Calculated properties

Pb2Se3Sn2Te (space group Pmmm), neutral Te_Sn, vs. pure elements, 32 atoms/cell
functional: PET-OMat-S (machine-learned potential)
formation energy: 1.19 eV

AlIn2 (space group Fddd), neutral Al_In (13-fold site), supercell size: 36 atoms, chemical potential limit: In-rich
functional: r2SCAN
formation energy: 0.13 eV

Rh2RuTa (space group P4/mmm), neutral Ru_Ta, vs. pure elements, 32 atoms/cell
functional: HSE06
remark: doubtful: it includes the strain energy of another functional's geometry
formation energy: 3.25 eV

Cd8S7Se (space group P3m1), neutral S vacancy (site 5 of 7), 48-atom cell, from the pure elements
functional: MACE-MPA-0 (machine-learned potential)
formation energy: 2.70 eV

AgPd8Zn2 (space group C2/m), neutral H_i, vs. pure elements, 33 atoms/cell
functional: HSE06
remark: doubtful: it includes the strain energy of another functional's geometry
formation energy: -0.18 eV

Ga8PAs7 (space group Cmm2), neutral Ga vacancy (site 3 of 4), 32-atom cell, from the pure elements
functional: r2SCAN+SOC
remark: doubtful: it includes the strain energy of another functional's geometry
formation energy: 4.04 eV

AgHfS4Y (space group Imma), neutral V_Y, vs. pure elements, 28 atoms/cell
functional: SevenNet-l3i5 (machine-learned potential)
formation energy: 7.64 eV

MgO8Sn3Zn (space group Cm), neutral V_O (site 3 of 6), vs. pure elements, 26 atoms/cell
functional: HSE06
formation energy: 3.94 eV

As4PSe3Y8 (space group R-3m), neutral P_As (site 1 of 2), vs. pure elements, 32 atoms/cell
functional: r2SCAN
formation energy: -0.06 eV

HfSe3TeZr (space group Pm), neutral Hf_i, vs. pure elements, 24 atoms/cell
functional: r2SCAN+D3(BJ)
remark: doubtful
formation energy: -0.98 eV

Ge4SSe7Sn4 (space group Pm), neutral V_Sn (site 3 of 3), vs. pure elements, 32 atoms/cell
functional: rVV10
formation energy: 1.94 eV

GaIrMnRu (space group R3m), neutral V_Mn, vs. pure elements, 32 atoms/cell
functional: r2SCAN
formation energy: 2.91 eV

In9Ir2Sr (space group P6/mmm), neutral In_Ir, vs. pure elements, 36 atoms/cell
functional: r2SCAN
formation energy: 2.47 eV

CuIn2 (space group I41/acd), neutral Cu-on-In antisite (10-fold site), 24-atom cell, In-rich
functional: HSE06
remark: doubtful: it includes the strain energy of another functional's geometry
formation energy: 0.83 eV

Hf2NbCr2C5 (space group R3m), neutral Hf-on-Nb antisite, 40-atom cell, from the pure elements
functional: SevenNet-0 (machine-learned potential)
formation energy: -0.89 eV

CoPd2Sc4Zn (space group R-3m), neutral V_Co, vs. pure elements, 32 atoms/cell
functional: r2SCAN+rVV10
formation energy: 0.79 eV

ordered ZrW0.5Mo1.5 (space group R-3m), neutral W_Mo, vs. pure elements, 24 atoms/cell
functional: PBEsol
formation energy: 0.00 eV

Ag3Mg3Pd2 (space group P-62m), neutral V_Ag, vs. pure elements, 24 atoms/cell
functional: PBEsol
formation energy: 1.06 eV

AgCu2Pd3 (space group P4/mmm), neutral Ag_Cu, vs. pure elements, 24 atoms/cell
functional: optB86b-vdW
remark: doubtful: it includes the strain energy of another functional's geometry
formation energy: 0.53 eV

TaNbW2Se8 (space group P3m1), neutral Se vacancy (site 2 of 8), 36-atom cell, from the pure elements
functional: rev-vdW-DF2
remark: doubtful: it includes the strain energy of another functional's geometry
formation energy: 3.45 eV

Cs2LiPO4 (space group Cmc21), neutral H interstitial, 32-atom cell, from the pure elements
functional: PBEsol
remark: doubtful: the cell's symmetry or starting geometry may have kept it from a lower structure
formation energy: 3.10 eV

As4In7PSb2 (space group P1), neutral P_As (site 3 of 4), vs. pure elements, 28 atoms/cell
functional: r2SCAN
formation energy: 0.10 eV

CuSbF6 (space group R-3), neutral F interstitial, 32-atom cell, from the pure elements
functional: PBEsol
remark: doubtful: it relaxed to a cell whose proportions differ from the given one's by over 8%
formation energy: -1.36 eV

IrV7 (space group I4/mmm), neutral Vac_Ir, supercell size: 32 atoms, chemical potential limit: V-rich
functional: PET-OMat-S (machine-learned potential)
formation energy: 2.73 eV

Ba4La3YTe8 (space group R-3m), neutral Te vacancy (next to 3 Ba and 3 La), 32-atom cell, from the pure elements
functional: PET-MAD-S 1.6 (machine-learned potential)
formation energy: 4.23 eV

As4Ti4Zr3 (space group Immm), neutral Ti_As (9-fold site), vs. pure elements, 33 atoms/cell
functional: HSE06
remark: doubtful: it includes the strain energy of another functional's geometry
formation energy: 3.80 eV

Ca6GaZn (space group I4/mmm), neutral V_Zn, vs. pure elements, 32 atoms/cell
functional: r2SCAN
formation energy: 0.77 eV

In5P3AsSb (space group Cm), neutral P vacancy (site 2 of 3), 30-atom cell, from the pure elements
functional: HSE06
remark: doubtful: it includes the strain energy of another functional's geometry
formation energy: 2.78 eV

As2Ga6P3Sb (space group Pmm2), neutral Sb_P (site 2 of 3), vs. pure elements, 24 atoms/cell
functional: AM05
formation energy: 0.71 eV

Mo4S2Se5Te (space group Pm), neutral Te_Mo (next to 2 S, 3 Se and 1 Te), vs. pure elements, 24 atoms/cell
functional: PET-OMat-S+D3(BJ) (machine-learned potential)
formation energy: 4.85 eV

r-BN (space group R3m), neutral B_i, supercell size: 50 atoms, chemical potential limit: B-rich
functional: rVV10
formation energy: 6.55 eV

YRhZn (space group P31m), neutral Zn-on-Y antisite, 27-atom cell, from the pure elements
functional: PBEsol
formation energy: 1.89 eV